DFT results

* xenotime erbium orthophosphate: r2SCAN meta-GGA bulk over shear modulus 2.21, longitudinal sound speed 6.45 km/s, transverse sound speed 3.42 km/s, mean sound speed 3.83 km/s, Debye temperature 503 K, minimum lattice thermal conductivity 1.4 W/(m K)
* C12H10Br4Hg2N4 (P-1): r²SCAN+rVV10 bulk over shear modulus 2.39, longitudinal sound speed 2.36 km/s, transverse sound speed 1.22 km/s, mean sound speed 1.37 km/s, Debye temperature 171 K, minimum lattice thermal conductivity 0.47 W/(m K)
* Y2Zn3Ge (Fmmm): r2SCAN meta-GGA interband ε2 (0.5 eV) 54, interband ε2 (0.75 eV) 30, interband ε2 (1 eV) 17, interband ε2 (1.25 eV) 16, interband ε2 (1.5 eV) 24, interband ε2 (2 eV) 13
* CsAgMnCl6 (P312): HSE06 hybrid DFT calculated band gap 0.53 eV